Computed values

Crystal & Symmetry & Theory & Result \\
\hline
LiAgTa2S6 & R3, no. 146 & DFT (PBEsol) & frequency of the lowest Γ-point optical mode (negative values denote imaginary frequencies) 37.61 cm-1 \\
BiSbNb2O8 & P-1, no. 2 & DFT (r2SCAN) & direction-averaged hole mass m_h (harmonic mean) 1.831 m_0; frequency of the highest optical mode at Γ in the computed cell 895.3 cm-1; formation energy referenced to the P-1 phases of BiNbO4 and SbNbO4 -6.247 meV per atom \\